Calculated properties

PBEsol on HSE06 geometries predicts that the point defect Pd_C in cubic diamond (carbon) (charge -1, spin 3/2, about Td symmetry, nucleus: C with 4 C at 1.54 Å, 4.62 Å from the atom with the most spin, mean of 4 alike) has an isotropic ¹³C hyperfine coupling constant of 2.61 MHz, a dipolar part of the ¹³C hyperfine interaction, (A∥ − A_iso)/2 of 0.12 MHz and a net spin within the atom's Voronoi cell of 0.002 electrons.

HSE06-D3(BJ)//r2SCAN+rVV10 gives the etch step (*Si)(*SiF)SiF2 + F2(g) → (*Si)SiF3 + *SiF2 (F2 breaking the Si-Si chain bond; once the site has reacted with 1 F2) on Si(110), with one F on each top Si atom (1.25 nm² cell) (remark: not checked against measurements; a ligand bridges two atoms, which the equation doesn't show; the molecule's second half may instead land elsewhere or escape) a reaction energy ΔE_r (product relative to isolated reactants) of -6.92 eV.

r²SCAN gives an isolated [100] wire in vacuum, 0.93 nm in diameter, of zirconium disilicide (ZrSi2) (Cmcm) (Zr5Si10 per period, 15 atoms in total) (remark: this method missed its lab check on elements' work functions; partly reconstructed from the ideal cut; magnetic here, unlike the bulk, perhaps spuriously) a work function of 3.83 eV.

PBEsol on HSE06 geometries predicts that the Cu_Zn-S_O associate in zinc monoxide (ZnO) (charge +1, spin 1, about Cs symmetry, nucleus: Cu with 3 O at 1.88 to 1.90 Å and 1 S at 2.24 Å, part of the defect and with the most spin) (remark: another electronic state than HSE06's) has a net spin within the atom's Voronoi cell of 0.699 electrons.

ωB97M-V/SMD//B3LYP-D4 predicts that the third intermediate in the aqueous cleavage of the Si-O bond of Si(OSiH3)(OH)2-OSiH3 (a cluster model of SiO2) by acid hydrolysis with H3O⁺ (4 further explicit waters, etchant at 1 mol/L, associative path; at this point: adduct) has a Si-O Wiberg bond order (bond to the leaving group) of 0.41, an intrinsic atomic orbital partial charge on the central silicon atom of 1.89 e and a leaving-oxygen IAO charge of -0.84 e.

rev-vdW-DF2 gives SiCl3 adsorbate on delta-Ni2Si(100) indexed with b < a < c, Ni termination, precovered with SiCl at 5.7 nm⁻² (slab cell with a surface area of 1.05 nm²) (remark: the layer rearranges into a higher form than its reference, and a lower one may exist) a net Bader charge of the adsorbate of -0.13 e, an adsorbate-induced work function change of 0.14 eV and a highest harmonic vibrational frequency of the adsorbate of 497 cm⁻¹.

transition-state theory with Eckart tunneling on r2SCAN-D4//ωB97X-D3(BJ) predicts that the gas-phase protolysis SiHCl2CH3 + HCl → SiHCl3 + CH4 (remark: the same calculation in ωB97M-V missed its lab check on rates) has a log10 of the bimolecular rate constant in cm³/(molecule·s) at 100 °C (high-pressure limit) of -36.9, a log10 of the bimolecular rate constant in cm³/(molecule·s) at 200 °C (high-pressure limit) of -31.9, a log10 of the bimolecular rate constant in cm³/(molecule·s) at 300 °C (high-pressure limit) of -28.7 and a log10 of the bimolecular rate constant in cm³/(molecule·s) at 400 °C (high-pressure limit) of -26.3.

a mean-field microkinetic model on optB88-vdW//rev-vdW-DF2 (worse than guessing on published processes) gives thermal ALD of MoSi2 on Mo/Si-terminated tetragonal MoSi2(110) from MoBr4, then SiH2I2 (doses: 10 Pa for 2 s then 100 Pa for 10 s, with 5 s purges) (remark: this model missed its lab check; growth from the precursor alone may be false; some by-products' volatility is assumed; self-limited growth) a net growth per cycle of molybdenum at a deposition temperature of 300 °C of 10 atoms/nm² and a net growth per cycle of silicon at a deposition temperature of 300 °C of 21 atoms/nm².

LAK with a full core hole on r2SCAN geometries gives an O atom (neighbours Ga at 1.85 Å (which has 4 O), Ga at 1.86 Å (4 O), Ga at 1.97 Å (4 O)) in amorphous InGaZnO4 of low density (4.75 g/cm³) (defect-free, quenched sample 8, 1 eV broadening, energy scale calibrated to ZnO's measured peak) (remark: not checked against measurements; a learned potential made the glass) an O K-edge absorption intensity at the top of peak 1 of 2 (as a cross section) of 1.37 Mb and a peak absorption cross section at the oxygen K edge (2nd peak out of 2) of 0.77 Mb.

r2SCAN molecular dynamics gives the recoil ejection of W from the surface of O/W(110) at a coverage of 1.2 atoms/nm² (outward kick perpendicular to the surface on the W atom (10 W-W plus 1 W-O surface bonds, 1.16 Å below the top atom), 0.85 nm² supercell at 0 K) (remark: not checked against measurements; the free atom's calculated spin isn't the real one's) an estimated outward kinetic energy E_k retained by the tungsten atom after ejection by a recoil of 11.45 eV of 0.47 eV, an estimated outward kinetic energy E_k retained by the tungsten atom after ejection by a recoil of 12.84 eV of 1.10 eV, an estimated outward kinetic energy E_k retained by the tungsten atom after ejection by a recoil of 13.55 eV of 1.08 eV and an estimated outward kinetic energy E_k retained by WO after ejection by a recoil of 14.72 eV of 1.98 eV.

HSE06 ΔSCF on r2SCAN geometries gives an In atom (with a share of the trapped electrons; neighbours O at 2.14, 2.21, 2.33 and 2.36 Å; nearest metal Ga at 2.86 Å; 1.87 Å from the defect) at an O vacancy holding one H (charge -1; as H on metal; the missing O was bonded to 2 In and 1 Ga; nearest metals In at 1.9 Å, Ga at 1.9 Å, In at 2.4 Å, Zn at 2.6 Å and Zn at 3.3 Å) in amorphous indium gallium zinc oxide with an atomic ratio of In:Ga:Zn = 2:1:3 (remark: not checked against measurements; a learned potential made the glass; it may ionize in a larger cell; metals trap two of the electrons, and in HSE06 such forms are almost never as stable as charge +1; without the cell's charged background, about 0.2 eV higher per unit of positive charge) an In 3d chemical shift in binding energy, referenced to the average of all In sites in the defect-free film of -0.44 eV.

rev-vdW-DF2 predicts that HCHO adsorbed on Mo(110) precovered with 10.7 F per nm² (1.12 nm² cell) (remark: the layer rearranges into a higher form than its reference, and a lower one may exist; the layer has a lower arrangement that the search missed) has a net Bader charge of the adsorbate of -0.88 e, an adsorbate-induced work function change of 0.14 eV and a highest harmonic vibrational frequency of the adsorbate of 2943 cm⁻¹.

GGA-PBEsol predicts that the band of the rock of CH3 bonded to N (mixed with the antisymmetric N-C stretch of CH3 bonded to N; the 3rd highest in wavenumber of 3 such; 6 modes per cell) at the reacting site after the step N-H* + Hf(NMe2)4 → N-Hf(NMe2)3* + HNMe2 on AlN(10-10) with all Al on-top sites singly occupied by NH2 and all N on-top sites by H (0.9 nm² per periodic cell) (remark: the product may have lower forms) has a harmonic freq. (intensity-weighted avg.) of 1042 cm⁻¹.

RPBE on r2SCAN geometries gives one impact of a neutral 25 eV H atom on ML WS2 (0 K slab, normal-incidence trajectory whose line lies 0.49 Å from S at the top and 1.42 Å from W 1.6 Å under the top, taken at the projectile's force maximum) (remark: not checked against measurements; the pseudopotentials make the closest collision's repulsion too low; one trajectory, not a mean) a system potential energy measured from that of the unperturbed target and the free projectile of 23.49 eV.

GGA-PBEsol gives the band of the C-H stretch of CH bonded to two C and Ru (the lower in wavenumber of 2 such; one mode per cell) at the reacting site after the step Ru(EtCp)2 → C14H17Ru* + H* (Ru(EtCp)2 dissociates at a C-H bond of an ethyl's CH3) on Ir(111) surface with a (2×2) overlayer of O in fcc hollows at 0.25 ML coverage (1.0 nm² per periodic cell) (remark: such values missed their lab check in r2SCAN+rVV10; the product may have lower forms) a harmonic frequency of 3059 cm⁻¹.

RPBE + transition-state theory with a kT/h prefactor predicts that a regular Ga-O bond near the interface of amorphous SiO2 on β-Ga2O3(-201) (0.0 Å into the β-Ga2O3 from interface 1, total charge 0, reaction: Ga-O + H2O → Ga-OH + H-O) (remark: one path at one site in one model; the bonds that change differ from those named; not checked against measurements) has a log10 of the forward rate constant (s⁻¹) from the ZPE-corrected barrier at 125 °C of 3.9, a log10 of the forward rate constant (s⁻¹) from the ZPE-corrected barrier at 400 °C of 7.8, a log10 of the ZPE-corrected reverse rate constant in s⁻¹ at 125 °C of 1.3 and a log10 of the ZPE-corrected reverse rate constant in s⁻¹ at 400 °C of 6.3.

r2SCAN+rVV10//rev-vdW-DF2 predicts that the dissociation of Si(CH3)2(OC(CH3)(CHC(CH3)(O)))* into acac* and Si(CH3)2* on the Pt(111) surface (acac: acetylacetonate) (remark: the same calculation in rev-vdW-DF2 missed its lab check) has a barrier height from the adsorbed reactant to the transition state of 0.83 eV.

RPBE on r2SCAN+rVV10 geometries gives a wurtzite Al0.67Sc0.33N(0001) thin-film capacitor with its top and bottom Pt(111) electrodes shorted together (8 cation planes thick, ordered alloy with zigzag chains of the rarer cation, fcc Pt strained to fit the film, abrupt single-domain model, with Hf in place of all the outermost cations at its top interface, polarized toward the top interface) (remark: not checked against measurements) an E_z in the film (+z along the out-of-plane polarization) of -3.1 MV/cm.

r2SCAN with semicore states predicts that an In atom (bonded to 5 O at 2.07 to 2.32 Å) in amorphous In-Zn oxide (In:Zn = 5:1) (defect-free, quenched sample 6) (remark: such values missed their lab check, which had only other elements; a learned potential made the glass) has a ¹¹⁵In quadrupole coupling C_Q (eQV_zz/h) of -270 MHz.

HSE gives Sr on Hf's site next to Y on Hf's site in HfZrO4 (Pc) (polar orthorhombic phase, Hf and Zr in alternate (001) planes, charge 0, spin 1/2, about C1 symmetry, nucleus: Sr with 8 O at 2.34 to 2.86 Å, part of the defect, 2.45 Å from the atom with the most spin) (remark: a lower, rearranged state exists; the isotropic part lacks core polarization) a strontium-87 hyperfine tensor eigenvalue closest to zero of -0.69 MHz, a ⁸⁷Sr A-tensor principal component (second largest in magnitude) of 1.23 MHz and a largest-magnitude principal value of the ⁸⁷Sr hyperfine tensor of 1.28 MHz.

GGA-PBEsol gives a kink in a step parallel to the [1-11] direction on the (110) facet of nickel monoaluminide (NiAl) (Pm-3m) (unreconstructed vicinal (6 5 -2) surface, kink spacing 8.3 Å, terrace width 7.7 Å, kink with 0.5 extra Al atoms relative to bulk and terraces, Ni atom with 8 neighbours within 2.98 Å) a displacement u_⊥ from the bulk lattice site (normal to the vicinal plane, positive outwards) of -0.23 Å, a mean signed deviation of bond lengths from their bulk values of -3.5 % and a centroid of the occupied d-projected DOS with respect to E_F of -1.79 eV.

r²SCAN gives the Se_S-Se_S associate in 2H-moly disulfide (2H polytype, at the measured lattice, charge 0, atom: Se with 3 Mo at 2.51 Å and 6 S at 3.19 Å, part of the defect) a Se Bader charge q (ground state) of -0.42 e.

r2SCAN+rVV10 gives the PtSSe/PtS2 heterobilayer (PtSSe on top, ordered Se-Pt-S from the bottom) at the midpoint between the AbC AcB and AbC BaC stackings (sites labeled bottom to top, uppercase for anions and lowercase for cations, strained to the same lattice parameter) (remark: not checked against measurements) an energy difference relative to the AbC AcB stacking configuration of 26.64 meV per unit cell, an interlayer distance between facing atomic planes of 3.144 Å and a potential step ΔV (upper minus lower vacuum) of -588.4 mV.

r2SCAN+rVV10 gives planar-constrained hexagonal h-ZnO doped with Ge on 2.08% of cation sites and charge-balanced by 2.08% cation vacancies (cell and ions relaxed to zero stress, single Zn46GeO48 SQS cell) an average Bader charge of Zn of 1.31 e, an average Bader charge of Ge of 2.45 e and an average Bader charge of O of -1.31 e.